Simulation summary

Calculations on AuInN2Ti4 in P-6m2 with DFT (r2SCAN) yield a bulk resistivity times mean free path along the axis where the product is largest of 31.2 ×10⁻¹⁶ Ω m².